DFT results

[r2SCAN meta-GGA] Sc3Se2S2 (space group C2/m): shear modulus = 44.2 GPa, Young's modulus = 107 GPa, Poisson ratio = 0.22, density = 3.89 g/cm³, hydrostatic bulk modulus = 62.1 GPa, universal anisotropy index = 0.35
[r2SCAN meta-GGA] Ge5 La5 Rh2 (space group C2/m): interband ε2 (3 eV) = 14, interband ε2 (5 eV) = 8.3
[r2SCAN meta-GGA] Ca4 N8 Ta3 Ti1 (space group R-3m): interband ε2 (0.5 eV) = 1.3, interband ε2 (0.75 eV) = 0.56, interband ε2 (1 eV) = 0.65, interband ε2 (1.25 eV) = 0.88, interband ε2 (1.5 eV) = 1.2, interband ε2 (2 eV) = 3.7
[r2SCAN meta-GGA] Al1 Cr4 Mn5 (space group P4/mmm): field gradient Vzz (Al) = -0.73 ×10²¹ V/m², field gradient's asymmetry (Al) = 0.00, quadrupole coupling size (Al) = 2.58 MHz, highest NQR line (Al) = 0.775 MHz
[r2SCAN+rVV10] Cu1 La1 Se2 Sn1 Te1 (space group Cmcm): electron density of states mass = 1.7 m_e, effective density of conduction states at 300 K = 5.8e+19 per cm³, distance to the next conduction band = 0.00 eV, hole mass = 0.82 m_e, hole density of states mass = 1.9 m_e, effective density of valence states at 300 K = 6.5e+19 per cm³
[r2SCAN meta-GGA] Ni1 P2 Zr2 (space group P6_3/mmc): wavelength (dip in reflectance) = 440 nm, reflectance (dip in reflectance) = 41 %
[r2SCAN+U] K1 O4 Rb2 U1 (space group C2/m): electrons per atom (filled shells, Rb 4p) = 5.9, band centre from the valence band top (filled shells, Rb 4p) = -11.42 eV, electrons per atom (filled shells, K 3p) = 5.9, band centre from the valence band top (filled shells, K 3p) = -13.42 eV, electrons per atom (filled shells, U 6d) = 1.6, band centre from the valence band top (filled shells, U 6d) = -3.57 eV
[r2SCAN+rVV10] As2 Cu2 Se5 (space group C2/m): permittivity at 633 nm (ε1) = 5.6, permittivity at 633 nm (ε2) = 8.6
[r2SCAN+rVV10] ordered Sr1.5Ca0.5Ni (space group C2/m): field gradient Vzz (Ca) = 2.11 ×10²¹ V/m², field gradient's asymmetry (Ca) = 0.99, quadrupole coupling size (Ca) = 2.08 MHz, highest NQR line (Ca) = 0.399 MHz
[r2SCAN meta-GGA] Nb4GaC2 (space group R-3m): electrons per atom (filled shells, Nb 4d) = 4.0, band centre from the Fermi level (filled shells, Nb 4d) = -3.04 eV, electrons per atom (filled shells, Ga 4s) = 1.1, band centre from the Fermi level (filled shells, Ga 4s) = -6.69 eV, electrons per atom (filled shells, Ga 4p) = 2.1, band centre from the Fermi level (filled shells, Ga 4p) = -3.13 eV
[r2SCAN+rVV10 shifted to the HSE06 gap] Cl6 Cs2 Cu2 Sr1 (space group C2/m): refractive index at long wavelengths = 1.70, electronic permittivity = 2.89, refractive index at 589 nm = 1.73, birefringence at long wavelengths = 0.025, birefringence at 589 nm = 0.025, Abbe number = 36
[r2SCAN meta-GGA] La3 Pt2 (space group R-3): permittivity at 633 nm (ε1) = -8.6, permittivity at 633 nm (ε2) = 13
[r2SCAN meta-GGA] Cu5 In1 (space group P4/mmm): states at the Fermi level = 0.30 per eV per atom
[r2SCAN+rVV10] Ge3Br5F (space group Cm): nearest neighbours (Ge–F) = 1.82 Å, nearest neighbours (Ge–Br) = 2.48 Å
[r2SCAN+U] Ca1 Ni1 O8 S2 (space group C2/m): quadrupole coupling size (Ni) = 11.6 MHz, highest NQR line (Ni) = 5.81 MHz, field gradient Vzz (S) = 0.81 ×10²¹ V/m², field gradient's asymmetry (S) = 1, quadrupole coupling size (S) = 1.36 MHz, highest NQR line (S) = 0.787 MHz
[r2SCAN+rVV10] BiSb (space group P2/m): states at the Fermi level per eV per atom of its element (Bi 6s) = 0.012, states at the Fermi level per eV per atom of its element (Bi 6p) = 0.071, states at the Fermi level per eV per atom of its element (Sb 5s) = 0.012, states at the Fermi level per eV per atom of its element (Sb 5p) = 0.057
[r2SCAN meta-GGA] Ag1 Al3 Ni2 (space group P4/mmm): interband ε2 (0.5 eV) = 14, interband ε2 (0.75 eV) = 6.4, interband ε2 (1 eV) = 4.9, interband ε2 (1.25 eV) = 4.5, interband ε2 (1.5 eV) = 12, interband ε2 (2 eV) = 15
[r2SCAN+U] GaAlCrF6 (space group C2): energy above hull = 162 meV/atom, density = 3.24 g/cm³
[r2SCAN shifted to the HSE06 gap + SOC] Ba2 Ca1 Pb1 Se4 (space group P2/m): refractive index at 589 nm (at 8° from a) = 2.75, refractive index at 589 nm (nearly perpendicular to the ab plane) = 2.82, refractive index at 589 nm (along b) = 2.86
[r2SCAN+U] Cr1 O12 Sr4 Ta3 (space group Im-3m): log moment slope with log volume = 0.41, hydrostatic bulk modulus = 189 GPa
[r2SCAN meta-GGA] Ba2 Ca9 Sr1 (space group P4/mmm): field gradient Vzz (Ba) = 0.18 ×10²¹ V/m², field gradient's asymmetry (Ba) = 0.00, quadrupole coupling size (Ba) = 1.04 MHz, highest NQR line (Ba) = 0.518 MHz, field gradient Vzz (Sr) = -0.31 ×10²¹ V/m², field gradient's asymmetry (Sr) = 0.00
[r2SCAN meta-GGA] Sc4Co3Zn (space group P4/mmm): magnetisation = 0.14 T, spin polarisation at Fermi level = 14 %
[r2SCAN meta-GGA] Ag5 Al5 Y2 (space group Pmmm): mean Bader basin volume (Y) = 16.9 Å³, mean Bader basin volume (Ag) = 23.3 Å³, mean Bader basin volume (Al) = 15.1 Å³
[r2SCAN meta-GGA] ScHf3Ni12 (space group P4/mmm): mean Bader charge (Sc) = 1.51 e, mean Bader charge (Hf) = 1.59 e, mean Bader charge (Ni) = -0.52 e
[r2SCAN meta-GGA] VMn2B4 (space group Immm): nearest neighbours (B–B) = 1.73 Å, nearest neighbours (Mn–B) = 2.14 Å, nearest neighbours (V–B) = 2.28 Å
[r2SCAN+rVV10] Ag1 Cl6 K1 Y1 (space group C2): energy above hull = 51 meV/atom, cohesive energy = 3.70 eV/atom, density = 2.83 g/cm³
[r2SCAN meta-GGA] La2Ni3GaSi4 (space group P-4m2): absorption of a small sphere in water (400 to 700 nm) = 15 μm²/μm³, absorption of a small sphere in water (700 to 1350 nm) = 6.8 μm²/μm³
[r2SCAN meta-GGA] Cd1 Cs2 F6 Rb1 (space group Fm-3m): magnetisation = 0.055 T, spin polarisation at Fermi level = -100 %
[r2SCAN meta-GGA] Ir1 Pt2 Ti1 (space group P4/mmm): volume = 14.7 Å³/atom
[r2SCAN meta-GGA] C1 Co2 Sc2 Sn2 (space group C2/m): formation energy = -0.34 eV/atom
[r2SCAN+rVV10] CdCl2·2H2O (space group C2/m): calculated band gap = 4.37 eV
[r2SCAN + SOC] CoAgZn6 (space group P-6m2): orbital moments (spins along c, Co) = 0.114 μB, orbital moments (spins along a, Co) = 0.090 μB